DFT results

formula	space group	system	method	remark	result
La2SbI2	P-3m1, trigonal	-	r²SCAN+rVV10	-	calculated band gap 0.00 eV
Eu4Bi3	I-43d, cubic	-	r²SCAN+rVV10	-	volume 33.7 Å³ per atom
BaRu2O5F2	C2, monoclinic	-	hybrid DFT (HSE06)	-	formation energy -1.71 eV per atom
NaB3O5	Cc, monoclinic	-	DFT (r2SCAN)	-	bulk modulus 52 GPa
MgCoSi	Pnma, orthorhombic	compare: mixture	BEEF-vdW against the same mixture	-	energy in BEEF-vdW above the mixture of its competing phases 22 meV per atom
Pa5Bi3	P6_3/mcm, hexagonal	-	r²SCAN+rVV10	-	magnetic moment 0.86 μB per atom
Hg2AuS2F	C2, monoclinic	-	hybrid DFT (HSE06)	-	calculated band gap 2.53 eV
PbMgO3	R3c, rhombohedral	element: Pb	PBEsol, harmonic	-	lowest optical phonon at Γ (negative if imaginary) by PBEsol 129 cm⁻¹; highest phonon at Γ without the LO shift by PBEsol 563 cm⁻¹; lowest phonon among the waves that double the cell (negative if imaginary) by PBEsol 77 cm⁻¹; most imaginary phonon (negative, or 0 if there is none) by PBEsol 0 cm⁻¹; top of the phonon spectrum by PBEsol 585 cm⁻¹; mean phonon frequency by PBEsol 328 cm⁻¹
Sr2SnS4	Pbam, orthorhombic	-	DFT (r2SCAN)	-	magnetic moment 0.00 μB per atom
γ′-TaCo3	-	-	DFT-PBEsol	metallic, and in good metals electrons carry most of the heat	electronic thermal conductivity by Wiedemann Franz at 300 K 64.00 W/(m K); Debye mean of the sound speeds 3.83 km/s; highest sound speed in any direction 6.43 km/s; lowest sound speed in any direction 2.93 km/s; acoustic impedance of a polycrystal 78.5 MRayl; least lattice thermal conductivity at 300 K by Cahill's model 1.19 W/(m K)
AgCuB2S4	Pc	-	HSEsol	-	magnetic moment 0.00 μB per atom
KGd4O2N3	R-3m	-	hybrid DFT (HSE06)	-	volume 15.9 Å³ per atom